Computed values

compound	space group	theory	result
CdZnNi2F8	Cmmm	DFT-HSE06	calculated direct gap Eg^dir 5.42 eV
ordered Mg0.875Cd0.0625Zn0.0625O	Pmmm	r²SCAN shifted to the HSE06 gap	photon energy hν at the 1 per micron onset of direct absorption 5.70 eV; calculated offset of the absorption onset above the band gap 1.60 eV; photon energy hν at the 10 per micron onset of direct absorption 6.26 eV; optical absorption coefficient for vertical transitions at a wavelength of 589 nm 0.00 per μm; η_max of an ideal 0.5 μm thick solar cell (direct transitions only) 0.0 %
Al2Au2Pd	Cmc21	DFT-r2SCAN	volume-normalised absorption cross-section of a small spherical particle in water over 400–700 nm 18 μm²/μm³; volume-normalised absorption cross-section of a small spherical particle in water over 700–1350 nm 4.9 μm²/μm³
Ca9Sr2Ba	P4/mmm	DFT-r2SCAN	Ba 5p orbital occupancy per atom 6.0; centre of gravity of the occupied Ba 5p states with respect to the Fermi energy -14.36 eV
K3PaSi2O8	P-3m1	r²SCAN with spin–orbit coupling	hole-band spin splitting 0.00 meV; α (VB spin splitting) 0.00 eV Å; spin splitting ΔCB 0.00 meV; CB spin-splitting coefficient α 0.00 eV Å
Ni3Sn2As2	R-3m	DFT-r2SCAN	imaginary part of the interband dielectric function at 0.5 eV 42; imaginary part of the interband dielectric function at 0.75 eV 38; imaginary part of the interband dielectric function at 1 eV 35; imaginary part of the interband dielectric function at 1.25 eV 32; imaginary part of the interband dielectric function at 1.5 eV 26; imaginary part of the interband dielectric function at 2 eV 28
CuRh3La2Ge4	P-4m2	DFT-r2SCAN	nearest-neighbour Rh–Ge distance 2.46 Å; nearest-neighbour Cu–Ge distance 2.51 Å; nearest-neighbour La–Ge distance 3.28 Å
C5HBrClN3S	P21/c	r²SCAN+rVV10	formation energy relative to the convex hull 279 meV per atom; cohesive energy (E_coh) 4.95 eV atom⁻¹; density 2.32 g/cm³
Zr2ZnAl2	C2/m	DFT-r2SCAN	elastic stiffness constant C46 -2.9 GPa
Zn2CuHf	Cmcm	DFT-r2SCAN	worst-axis resistivity scaling figure of merit ρ0 × λ 22.5 ×10⁻¹⁶ Ω m²
Mn4SiO7TeCl2	P21/m	r²SCAN+U+rVV10	hole DOS mass mdh 16 m_e; Nv at 300 K 1.7e+21 cm⁻³; valence-band separation Ev1 − Ev2 within the VBM spin channel 0.00 eV
ScCuTlF6	C2	DFT-r2SCAN	atomic volume 17.1 Å³ per atom
Ga4Rh4Ba3	I-43m	DFT-r2SCAN	plasma frequency 2.84 eV; r.m.s. Fermi speed 2.93 ×10⁵ m/s; electrical resistivity times electron MFP 20.2 ×10⁻¹⁶ Ω m²
AlLi2F5	Cmcm	DFT-r2SCAN	Al 3p orbital occupancy per atom 0.5; mean energy of the filled aluminum 3p states measured from the valence band edge -3.14 eV; F 2p orbital occupancy per atom 5.7; mean energy of the filled fluorine 2p states measured from the valence band edge -1.64 eV
BeAgCl4	I-4	DFT-HSE06	calculated VBM–CBM gap 1.34 eV
AgPd2Rh	R-3m	DFT-r2SCAN	worst-axis resistivity scaling figure of merit ρ0 × λ 11.2 ×10⁻¹⁶ Ω m²; spin polarization P of the electric current 6 %